Task: estimate the r2SCAN+rVV10 with HSE06 band edges result for Zn on Mg's site in MgCdZn2Te4 (space group I-42m) (in the growth that favours it most).
Answer: E_f(q = +2, E_F = E_VBM) 0.89 eV and E_f(q = 0, E_F = E_VBM) -0.04 eV

Q: What does r2SCAN+rVV10 with HSE06 band edges give for a Li(Sr) center in AgLaSrSe₂S (space group Cmcm, no. 63) (defect formation energy minimized over growth conditions) (remark: further charges may be stable)?
A: The E_f(q = 0, E_F = E_VBM) is 1.45 eV and the E_f(q = -1, E_F = E_VBM) is 1.73 eV.

Q: What does r2SCAN+rVV10 give for the α-Bi₂Mg₃ (0001) surface (space group P3̄m1, no. 164) (Mg termination above Bi)?
A: The Δz of surface Mg (positive away from the slab center) is -0.23 Å.

Q: What does r2SCAN meta-GGA give for the L12 Pd₃Ti (110) surface (a half layer of Pd termination above TiPd)?
A: The workfunction is 4.36 eV.

Task: estimate the r2SCAN+rVV10 with HSE06 band edges result for a Sn(Sb) center in SrSbS₂F (space group P1̄, no. 2) (2i position, fractional coordinates 0.27, 0.6, 0.63).
Answer: number of unpaired spins in charge state +1 0.00, number of unpaired spins in charge state 0 1 and number of unpaired spins in charge state -1 0.00

Q: What does r2SCAN with HSE06 band edges give for a P(Si) center in HfSrSi₃O₉ (space group P6̄c2, no. 188) (defect formation energy minimized over growth conditions)?
A: The E_f(q = +1, E_F = E_VBM) is -2.89 eV and the E_f(q = -1, E_F = E_VBM) is 7.19 eV.

Q: What does r2SCAN meta-GGA give for a (112̄0)-oriented surface of zirconium nickel antimonide Zr₅NiSb₃ (space group P6₃/mcm, no. 193) (Zr termination above 2 Sb)?
A: The workfunction is 4.04 eV.

Task: estimate the r2SCAN meta-GGA result for the (001) surface of SrCu2O4 (space group I41/a) (ending in half a plane of Cu over 2 O, from the bulk band edges).
Answer: electron affinity 4.26 eV

Q: What does r2SCAN meta-GGA give for the α-Sn₄Ir (0001) surface (a half layer of Sn termination above Sn)?
A: The surface formation energy is 0.94 J m-2.

Task: estimate the HSE06 hybrid DFT result for a Dy(K) center in KSi₂P₃ (space group C2/c, no. 15) (8f site at (0.17, 0.44, 0.43)) (remark: further charges may be stable; 4f levels left out).
Answer: (2+/+) level relative to the valence band maximum 1.48 eV and (2+/+) level's depth below the conduction band minimum 0.21 eV

Task: estimate the DD-RSH-CAM result for Cl on O's site in BaSbO2Cl (space group Cmcm) (remark: further charges may be stable).
Answer: (+/-) level relative to the valence band maximum 3.74 eV and (+/-) level's depth below the conduction band minimum 1.34 eV

Task: estimate the r2SCAN meta-GGA result for Fe and W on each other's sites in W2FeB2 (space group P4/mbm) (charge: 0).
Answer: energy required to interchange two atoms on nearby lattice sites 1.46 eV

Q: What does r2SCAN with HSE06 band edges give for a Pr(Mg) center in clinoenstatite (MgSiO₃) (space group P2₁/c, no. 14) (crystallographic site 4e at (0.24, 0.01, 0.46), synthesis conditions most favoring the defect)?
A: The E_f(q = +1, E_F = E_VBM) is -2.69 eV, the E_f(q = 0, E_F = E_VBM) is 3.09 eV, the E_f(q = -1, E_F = E_VBM) is 8.87 eV, the E_f(q = -2, E_F = E_VBM) is 16.14 eV and the E_f(q = -3, E_F = E_VBM) is 22.52 eV.

Q: What does HSE06 hybrid DFT give for the TeSe₅ (201̄) surface (space group C2, no. 5) (a half layer of Te termination above Se, from the bulk band edges)?
A: The electron affinity is 3.90 eV.

Task: estimate the r2SCAN+rVV10 with HSE06 band edges result for a Nb(Mo) center in MoWSe₂S₂ (space group P6̄m2, no. 187).
Answer: (0/-) level relative to the valence band maximum 0.09 eV and (0/-) level's depth below the conduction band minimum 1.17 eV

Q: What does r2SCAN meta-GGA give for a chemically disordered alloy of NbₓTa₁₋ₓB₂ (x = 0.75) (space group P6/mmm, no. 191)?
A: The formation energy from the elements is -0.74 eV atom⁻¹.

Q: What does r2SCAN with HSE06 band edges give for a F(O) center in magnesium zinc oxide MgZn₄O₅ (space group P3m1, no. 156) (1b position, (x, y, z) = (1/3, 2/3, 0.22), growth chemical potentials giving the defect its lowest E_form)?
A: The formation energy (E_F = E_g/2) is -0.19 eV.

Task: estimate the r2SCAN meta-GGA result for Pt migration by the interstitial mechanism in BN (space group P63/mmc) (hexagonal, charge 0).
Answer: E_m in the (0 0 1) plane 0.27 eV

Q: What does r2SCAN meta-GGA give for the intermetallic La₅Au₂ (110) surface (space group C2/c, no. 15) (La termination above Au)?
A: The mean tensile surface stress (τ_11 + τ_22)/2 is 0.8 N/m.

Task: estimate the r2SCAN+rVV10 result for the Cd₄Te₃Se (101̄16) surface (space group R3m, no. 160) (Cd₄Te₃Se termination above Cd₄Te₃Se).
Answer: mean surface excess energy per unit area 0.38 J m-2 and tensile surface stress averaged over both faces and all in-plane directions 0.3 N/m

Q: What does DD-RSH-CAM give for a Hᵢ center in CaFe2O4-type Sc₂SrO₄?
A: The (+/-) level relative to the valence band maximum is 5.05 eV and the (+/-) level's depth below the conduction band minimum is 1.48 eV.

Q: What does DD-RSH-CAM give for a Cl(O) center in strontium gold oxide SrAu₂O₄ (space group I4₁/a, no. 88)?
A: The (+/0) level relative to the valence band maximum is 3.11 eV, the (+/0) level's depth below the conduction band minimum is 1.10 eV, the (0/-) level relative to the valence band maximum is 3.17 eV and the (0/-) level's depth below the conduction band minimum is 1.04 eV.

Task: estimate the r2SCAN meta-GGA result for 6H-ZnS (space group P63mc).
Answer: ΔE_hull 0.0 meV atom⁻¹, cohesive energy 3.19 eV atom⁻¹ and ρ 4.13 g/cm^3
As measured, ZnS (P63mc) has a density of 4.099 g/cm³ (6H). As measured, ZnS (phase not stated) has a cohesive energy of 3.18 eV per atom (printed per chemical bond, four bonds per atom pair).

Task: estimate the r2SCAN meta-GGA result for a V(S) (q = 0) center in barium nickel sulfide BaNiS₂ (space group P4/nmm, no. 129) (Wyckoff position 2a at (0.75, 0.25, 0), S-rich limit).
Answer: defect formation enthalpy ΔH_f 1.34 eV